compound & space group & system & theory & remark & result \\
\hline
ordered GaTe0.25Se0.75 & P21/m & neutral Se-on-Ga antisite defect (site 1 of 4), simulation box of 32 atoms & vdW-DF2 & - & total spin magnetic moment of the cell 0.997 Bohr magnetons; maximum local spin moment 0.308 Bohr magnetons \\
MoTa (010) surface & C2/m & thickness t = 4.5 Å & DFT-r2SCAN & - & electron work function 4.55 eV \\
Hf2PSe & R3m & - & rSCAN & doubtful: it includes the strain energy of another functional's geometry & heat of formation -1.32 eV/atom \\
Ca2IrPdZn (100) surface & Imm2 & thickness t = 6.2 Å & DFT-HSE06 & doubtful & mean density of states in a window of roughly ±0.2 eV centred on EF 0.393 states/eV per atom \\